Simulation summary

At the HISS level, interstitial hydrogen near the Si(001)/SiO2 interface (model 3) (1.3 Å into the amorphous SiO2 from interface 1, bonded to 1 Si at charge +1, bonded to 1 Si at charge -1) (remark: one site in one model; one charge is only metastable; its rebonding leaves an atom further out short of a bond; the same calculation in HSE06 missed its lab check) shows a defect level (+1/-1) above E_V of silicon of 1.57 eV.
According to DFT-r2SCAN, a near-interface Si vacancy in HfSiO4/Si(001) (1.8 Å into the Si from interface 1, the upper (001) face of Si against HfSiO4, at a site bonded to 4 Si) (remark: one site in one model; the defect moves or rebonds away from this site; includes a wider rearrangement of the stack; the same calculation in HSE06 missed its lab check) has a defect level (+1/0) above E_V of silicon of 0.44 eV.
At the TASK level, interstitial H near the Al2O3/Si(001) interface (0.0 Å into the amorphous Al2O3 from interface 2, the lower (001) face of Si against Al2O3, bonded to 1 Si at charge +1, bonded to 1 Si at charge -1) (remark: one site in one model; one charge is only metastable; its rebonding leaves an atom further out short of a bond; the same calculation in HSE06 missed its lab check) shows a defect level (0/-1) above E_V of silicon of -0.98 eV.